DFT results

Compound  Space group  Theory  Volume [Å³ per atom]
Cd₄PbS₃Se₂  C2/m  PET-OMat-S (machine-learned potential)  23.3
Nb6C5P  P-31m  r2SCAN  12.0
MnSn  C2/m  MACE-MPA-0 (machine-learned potential)  18.7
Ba3Bi2N7  I4/mmm  r2SCAN  18.0